Calculated properties

According to optB88-vdW//rev-vdW-DF2, SiH3Cl* → SiH2Cl* + H* on Cl-precovered, Si-terminated Mo3Si(110) (8.9 Cl/nm²) (1.35 nm² of surface per periodic cell) (remark: the same calculation in rev-vdW-DF2 missed its lab check on clean surfaces' barriers; the saddle has no imaginary mode on a rigid slab; the layer rearranges into a higher form than its reference, and a lower one may exist; DFT didn't follow the whole path) has an activation energy (E_a) relative to the adsorbed reactant state of 1.21 eV, an E_TS − E(separately adsorbed products) of 0.33 eV and an E_TS − E(gas-phase reactant) of 0.92 eV.
According to HISS, V_Si close to the interface between pseudomorphic Ge and Si(001) (site with 4 bonded Si neighbours, 7.5 Å into Si from interface 1) (remark: one site in one model; the same calculation in HSE06 missed its lab check) has a -1/-2 trap level above the germanium valence band edge of 0.17 eV.
At the HSE06 ΔSCF on r2SCAN geometries level, a pair made of a sulfur vacancy and a zinc vacancy in zinc blende ZnS (F-43m, cubic) (charge -2, atom: Zn with 4 S at 2.26 to 2.38 Å, 3.7 Å from the defect) (remark: such values missed their lab check, which had only other elements) shows a Zn 2p core-level shift relative to the perfect crystal of -0.93 eV.
At the hybrid DFT (HSE06) level, phosphorus replacing lead in rock salt PbSe shows a shortest P–Se separation, defect charge +1 of 2.30 angstrom and a P displacement from the ideal lattice site, charge state +1 of 0.55 angstrom.